| crystal | case | theory | remark | segregation energy E$_{seg}$, referenced to the lowest-energy site in bulk Ir (negative means segregation is favorable) [eV] |
|---|---|---|---|---|
| O interstitial at the asymmetric Σ75 (3 $\bar{4}$ 0)/(2 $\bar{1}$1 10) grain boundary in fcc Ir (misorientation 52.2°) | site 16 of 132, sorted from most to least stable with an ML potential, 0.9 solute atoms nm⁻² | GGA-PBEsol | not checked against measurements | -1.57 |